Calculated properties

According to hybrid DFT (HSE06), the O_As defect in cubic BAs in F4̄3m (remark: this method missed its lab check) has an ε(+1/0) − E_v of 0.45 eV, an E_c − ε(+1/0) of 1.38 eV, an ε(0/-1) − E_v of 1.14 eV and an E_c − ε(0/-1) of 0.69 eV. At the hybrid DFT (HSE06) level, v_La–v_O in hexagonal La₂O₃ in P3̄m1 (lowest-energy configuration for each charge state) (remark: not checked against measurements) shows an ε(-1/-2) − E_v of 4.42 eV, a linear pressure coefficient of ε(-1/-2) − E_VBM of -2 meV/GPa and a pressure coefficient of the (-1/-2) transition level relative to the conduction band, as depth below the CBM of 7 meV/GPa. When AlN (P63mc) is measured, the defect level above the valence band is 510 meV (for Mg, acceptor, approximate value, optical and electrical measurements). When AlN (wurtzite, P63mc) is measured, the defect level above the valence band is 510 meV (for Mg, acceptor activation energy). At the DD-RSH-CAM level, Mg on Al's site in wurtzite AlN in P63mc (remark: this method missed its lab check) shows an ε(0/-1) − E_v of 1.32 eV and an E_c − ε(0/-1) of 5.08 eV. At the G0W0 from r2SCAN + r2SCAN relaxation energies level, the Sb_Mg defect in rutile MgF₂ (remark: an unsure finite-size correction; the host's gap may be too narrow; not converged with the cell's size; not checked against measurements) shows an ε(+3/+2) − E_v of 3.61 eV, an ε(+2/+1) − E_v of 3.55 eV and an ε(-2/-3) − E_v of 10.97 eV.